Crystal  Space group  Case  Theory  Remark  Formation energy per atom relative to the parent bulk crystal at 0 K [eV per atom]  Excess energy per unit nominal surface area at 0 K [J/m²]
intermetallic ScAl  Pm-3m, no. 221  isolated [100] nanowire with a diameter of 0.76 nm, made, 8 atoms per repeat, as Al4Sc4  DFT (r2SCAN)  not checked against measurements; magnetic here, unlike the bulk, perhaps spuriously  1.002  1.59